Simulation summary

DFT-r2SCAN predicts that CaMnZnP₂ in #156 has a volume of 19 Å³ per atom.

r2SCAN+rVV10 gives ScMn₃P₃ in #160 a volume of 17 Å³ per atom.

r2SCAN+rVV10 predicts that Na₃LuBr₆ in #12 (without spin polarization) has a volume of 29 Å³ per atom.

r2SCAN+rVV10 gives ZrRuP₂ in #31 a volume of 16 Å³ per atom.

DFT-r2SCAN gives Sc₃WN₅ in #2 a volume of 12 Å³ per atom.

DFT-r2SCAN gives Al2RhO5 in C2/c a volume of 9 Å³ per atom.

DFT-r2SCAN gives B3O3N in P63/m a volume of 7 Å³ per atom.

DFT-r2SCAN predicts that Ba₂TiSiP₄ in #70 has a volume of 26 Å³ per atom.

r2SCAN+rVV10 gives Pt₂In₂Te₅ in #12 a volume of 29 Å³ per atom.

r2SCAN+rVV10 gives HgBe3O4 in Cm a volume of 10 Å³ per atom.

DFT-r2SCAN gives SrCuIn₅ in #15 a volume of 26 Å³ per atom.

DFT-r2SCAN gives Zn₃WO₆ in #5 a volume of 12 Å³ per atom.